Calculated properties

At the r2SCAN+D3(BJ) level, monoclinic Ga5InTe6 (space group Cm, monoclinic) shows a calculated smallest direct gap of 0.961 eV.
According to GFN1-xTB (tight binding), Ge5Si (space group P3m1) (at 1 GPa) has a calculated smallest direct gap of 0.355 eV.